PBEsol on rescaled r2SCAN geometries gives a free-standing (100) nanofilm (thickness 1.32 nm) of tantalum(III) nitride (space group Fm-3m, no. 225) (6 atomic layers thick, [001] transport direction, T = 300 K) (remark: not checked against measurements) a ballistic conductance per width of 17.0 G₀/nm, a ballistic conductance per cross-sectional area of 1.00 ×10¹⁵ S/m², a ratio to the bulk's ballistic conductance per area of 0.668 and a ratio to the bulk's conductivity (at the same constant relaxation time) of 0.520.
DFT-r2SCAN predicts that a B–P defect pair (B_C–P_Si) in 4H-carborundum (4H polytype, charge 0, C3v symmetry, atom: the defect's B, with 1 P and 3 Si as neighbours) has an on-site force constant (stiffest axis, with all other atoms held) of 27.2 eV/Å², an on-site force constant (middle axis, with all other atoms held) of 25.4 eV/Å² and an on-site force constant (softest axis, with all other atoms held) of 25.3 eV/Å².
PW6B95-D3(BJ)//ωB97X-D3(BJ) predicts that the reactant complex of the gas-phase abstraction Rh(EtCp)(CO)2 + H → Rh(cyclo[C(CH2CH2)CHCHCHCH])(CO)2 + H2 (in the doublet electronic state) (remark: not checked against measurements) has an enthalpy at 298 K relative to the separated reactants of -104.6 kJ/mol.
DFT-PBEsol predicts that the band of the bend of NH bonded to Ga and Hf (one mode per cell) at the reacting site after the step N-H* + HfCl4 → N-HfCl3* + HCl on GaN(10-10), with one NH2 on each top Ga and one H on each top N (1.0 nm² cell) (remark: not checked against measurements; the product may have lower forms; rough, from few k-points) has an infrared intensity (per cell, summed over both in-plane directions) of 170 km/mol.
rev-vdW-DF2 on r2SCAN+rVV10 geometries predicts that the reaction Ge-S + H2S → Ge-SH + H-S of one molecule with one Ge-S bond in amorphous GeS2 (at one 2.14 Å bond picked for a low transition state, with the attacked Ge bonded to 3 S, and the leaving S to 2 Ge at an angle of 100° to the bond) (remark: the same calculation in r2SCAN+rVV10 missed its lab check on reaction energies; a learned potential made the glass; the attacked bond doesn't fully break) has a reaction energy (from the free gas and the empty glass, negative if favourable) of -0.84 eV.
LAK on r2SCAN geometries gives an O atom (bonded to 1 In and 2 Ga; 3.63 Å from the defect) at an O vacancy holding one H (charge -1; as H on metal; the missing O was bonded to 1 In and 3 Ga; nearest metals Ga at 1.8 Å, Ga at 2.0 Å, In at 2.5 Å, Ga at 2.5 Å and Ga at 3.1 Å) in amorphous oxide with a metal composition of In:Ga:Zn = 1:4:1 (remark: such values missed their lab check; a learned potential made the glass; metals trap two of the electrons, and in HSE06 such forms are almost never as stable as charge +1) a quadrupole coupling C_Q of ¹⁷O of -5.45 MHz.
DFT-r2SCAN gives a La–vacancy defect pair (La_Zr–V_O) in hafnium zirconate (space group Pc, no. 7) (polar orthorhombic polymorph, (001) planes occupied alternately by hafnium and zirconium, defect of net charge -3 at the oxygen position 2.04 to 2.16 Å from 2 Zr and 2.13 Å from 1 Hf) (remark: such values missed their lab check) an initial-state O 1s binding-energy shift from the perfect crystal (one atom 2.4 Å from the defect's centre) of -0.56 eV, an initial-state O 1s binding-energy shift from the perfect crystal (one atom 2.6 Å from the defect's centre) of -0.53 eV, an initial-state O 1s binding-energy shift from the perfect crystal (one atom 2.7 Å from the defect's centre, the lower in value of 2 sorts there) of -0.64 eV, an initial-state O 1s binding-energy shift from the perfect crystal (one atom 2.7 Å from the defect's centre, the higher in value of 2 sorts there) of -0.11 eV, an initial-state O 1s binding-energy shift from the perfect crystal (one atom 2.9 Å from the defect's centre) of -0.58 eV and an initial-state O 1s binding-energy shift from the perfect crystal (mean over 2 atoms 3.0 Å from the defect's centre) of -0.33 eV.
PW6B95-D3(BJ)//ωB97X-D3(BJ) gives the gas-phase protolysis WOCl4 + HN(CH3)2 → WO(N(CH3)2)Cl3 + HCl (remark: the same calculation in ωB97M-V missed its lab check on transition metals' reaction enthalpies) a reaction enthalpy at 298 K of -22.8 kJ/mol.